Calculated properties

compound	functional	remark	harmonic-oscillator adsorption free energy at 10 Pa, 200 °C [eV]	harmonic-oscillator adsorption free energy at 10 Pa, 300 °C [eV]	harmonic-oscillator adsorption free energy at 10 Pa, 400 °C [eV]
HfBr$_{3}$ adsorbed on the Si-terminated HfSi(210) surface (b < c < a)	rev-vdW-DF2	this method missed its lab check on binding energies	-2.59	-2.31	-2.03